- tetragonal Co2Cu2Al [#139]: PBEsol B_0 187 GPa
- Cu3Ir4Si2 [P-3m1]: MACE-MPA-0 (machine-learned potential) B_0 247 GPa
- ZrTi2InC [P4/mmm]: PET-OMat-S (machine-learned potential) B_0 136 GPa
- cubic NbNi5 [#216]: PBEsol B_0 238 GPa
- rhombohedral CsBaF3 [#161]: PBEsol B_0 31 GPa
- tetragonal ScCdPt2In2 [#115]: PET-OMAD-S (machine-learned potential) B_0 97 GPa
- TiPtSTe3 [Pm]: rVV10 B_0 36 GPa
- Hg3ZnSe2Te2 [R3m]: Stillinger-Weber (force field) B_0 48 GPa
- Ta4Mo [C2/m]: PET-OMAD-S (machine-learned potential) B_0 189 GPa
- tetragonal RbHI2 [#140]: MACE-MPA-0 (machine-learned potential) B_0 10 GPa
- monoclinic Mg2MnI6 [#12]: rVV10 B_0 20 GPa
- cubic Cu6Ga2N [#225]: r2SCAN B_0 139 GPa
- ZnLuGaSe2STe [P1]: PET-MAD-S 1.6 (machine-learned potential) B_0 32 GPa
- hexagonal Mo2SnC [#187]: HSE06 B_0 214 GPa
- Zr5Zn [P-62m]: MACE-MPA-0 (machine-learned potential) B_0 93 GPa
- Rb2AuBr [P4/mmm]: PBEsol B_0 16 GPa